Simulation summary

When HfNi2Rh [P4/mmm, No. 123] is calculated with PBEsol, the energy of formation is -0.61 eV/atom.
We ran r2SCAN+rVV10 on MnCd15Sn16As24P8 [P1, No. 1] and found that its energy of formation is -0.18 eV/atom.
When Pb3TiO6 [Cmc2_1, No. 36] is calculated with r²SCAN, the energy of formation is -1.72 eV/atom.
We ran r2SCAN+rVV10 on ordered Ge0.125Si0.875 [I-43m, No. 217] and found that its energy of formation is 0.00 eV/atom.
We ran r²SCAN on Ti2Ta2C3 [C2/m, No. 12] and found that its energy of formation is -0.88 eV/atom.
When HoAgTeS [P3m1, No. 156] is calculated with r2SCAN+rVV10, the energy of formation is -1.29 eV/atom.
We ran HSE06 on GaAlS3 [Pnma, No. 62] and found that its energy of formation is -1.01 eV/atom.
We ran r2SCAN+U on CaCu2O4 [I41/a] and found that its energy of formation is -1.59 eV/atom.